Calculated properties

Compound; Symmetry; Case; Theory; Remark; Result
Ti3Ta3Ru4Cu2; P-3m1; +2.4% biaxial strain in the (0001) plane; DFT (r2SCAN); doubtful; energy relative to the unstrained cell 18.30 meV/atom
lacunar spinel Mo4GaSe8; -; biaxial ε∥ = +1.2%, (110) plane; MACE-MPA-0 (machine-learned potential); -; "energy relative to the unstrained cell 2.473 meV/atom; mean in-plane stress, positive in tension 1.549 GPa"
delafossite copper indium oxide; R-3m, rhombohedral; biaxial ε∥ = +1.6%, (11-20) plane; PBEsol+D3(BJ); -; energy relative to the unstrained cell 5.118 meV/atom
CdZnTe2; P3m1, trigonal; +1.5% biaxial strain in (0001), no Poisson relaxation; bond-order (force field); -; "energy relative to the unstrained cell 4.751 meV/atom; mean in-plane stress, positive in tension 1.549 GPa"
TiNiGe2; Pmn21; -0.75% uniaxial strain along [100]; SevenNet-0 (machine-learned potential); doubtful: it relaxed to a cell whose proportions differ from the given one's by over 8%; "energy relative to the unstrained cell 0.208 meV/atom; uniaxial stress, positive in tension -0.617 GPa"
ZrSnTe4; -; 2D sheet, isotropic in-plane strain of -2%; DFT (PBE); -; "energy relative to the unstrained cell 7.354 meV/atom; mean in-plane stress, positive in tension -1.134 N/m"
B2NP; Cm, monoclinic; uniaxially strained by +2.4% along [001], zero transverse strain; PBE+D3; -; "energy relative to the unstrained cell 9.498 meV/atom; uniaxial stress, positive in tension 12.66 GPa"
LaLuAl2O6; R32, rhombohedral; biaxial ε∥ = -1.2%, (0001) plane; DFT (r2SCAN); -; "energy relative to the unstrained cell 5.111 meV/atom; mean in-plane stress, positive in tension -6.241 GPa"
CsCl-type lithium auride; -; biaxial ε∥ = +3%, (111) plane; MACE-MPA-0 (machine-learned potential); -; "energy relative to the unstrained cell 9.860 meV/atom; mean in-plane stress, positive in tension 3.205 GPa"
cuprite cuprous oxide; -; biaxial ε∥ = +1%, (111) plane; rigid-ion Morse (force field); -; "energy relative to the unstrained cell 0.835 meV/atom; mean in-plane stress, positive in tension 1.073 GPa"
In5Ga3P3Sb5; Pm, monoclinic; biaxial ε∥ = -1.2%, (100) plane; DFT (PBEsol); -; "energy relative to the unstrained cell 2.153 meV/atom; mean in-plane stress, positive in tension -1.016 GPa"
In5P4As; Imm2; -3% uniaxial strain along [010]; GFN1-xTB (tight binding); -; "energy relative to the unstrained cell 5.171 meV/atom; uniaxial stress, positive in tension -2.043 GPa"
γ′-Pt3Al; -; uniaxial [110] strain of +3%; EAM (force field); -; "energy relative to the unstrained cell 6.360 meV/atom; uniaxial stress, positive in tension 4.152 GPa"
Cd3Hg3S5Se; P3m1, trigonal; biaxial ε∥ = -1%, (0001) plane; PET-OMAD-S (machine-learned potential); -; "energy relative to the unstrained cell 1.451 meV/atom; mean in-plane stress, positive in tension -0.911 GPa"
Sn2Si6C7Ge; P3m1, trigonal; biaxial ε∥ = +2.4%, (0001) plane; DFT (PBE); doubtful; energy relative to the unstrained cell 14.10 meV/atom
GeSi2; I-4m2, tetragonal; biaxial ε∥ = -1%, (001) plane; GFN1-xTB (tight binding); -; "energy relative to the unstrained cell 1.771 meV/atom; mean in-plane stress, positive in tension -1.269 GPa"
SnGe2SiO8; C2/m, monoclinic; +1% biaxial strain in (001), no Poisson relaxation; MACE-MPA-0 (machine-learned potential); -; "energy relative to the unstrained cell 3.253 meV/atom; mean in-plane stress, positive in tension 5.145 GPa"
MnFeCo3Pd3; P4mm; +0.8% biaxial strain in the (001) plane; MACE-MPA-0 (machine-learned potential); -; "energy relative to the unstrained cell 0.733 meV/atom; mean in-plane stress, positive in tension 1.085 GPa"
MgCuP; Pnma, orthorhombic; +3.6% [001]/[010] shear strain; DFT (PBE); -; "energy relative to the unstrained cell 2.913 meV/atom; shear stress 1.734 GPa"
AlBP2; P3m1, trigonal; biaxial ε∥ = -1%, (0001) plane; PET-OMat-S (machine-learned potential); -; "energy relative to the unstrained cell 1.870 meV/atom; mean in-plane stress, positive in tension -1.836 GPa"
Mn3Co2Ni; P4/mmm; +0.8% biaxial strain in the (001) plane; PET-OMat-S (machine-learned potential); -; "energy relative to the unstrained cell 1.080 meV/atom; mean in-plane stress, positive in tension 1.825 GPa"
Ba2SnTiO6; Amm2; -1.5% uniaxial strain along [010]; DFT (PBEsol); -; "energy relative to the unstrained cell 2.353 meV/atom; uniaxial stress, positive in tension -3.521 GPa"
TaNbO5; P21/m, monoclinic; +3% biaxial strain in (001), no Poisson relaxation; PET-OMAD-S (machine-learned potential); -; "energy relative to the unstrained cell 36.12 meV/atom; mean in-plane stress, positive in tension 13.43 GPa"
AlB2-type scandium diboride; P6/mmm, hexagonal; uniaxially strained by -1.5% along [1-100], zero transverse strain; MACE-MPA-0 (machine-learned potential); -; "energy relative to the unstrained cell 3.478 meV/atom; uniaxial stress, positive in tension -7.496 GPa"